Simulation summary

| compound | theory | remark | BDE at 298 K [kJ mol⁻¹] |
|---|---|---|---|
| gas-phase reaction VCl → V + Cl | CCSD(T)//PBE0-D3(BJ) | a ground state's spin is unsure; a large T1 diagnostic | 402.0 |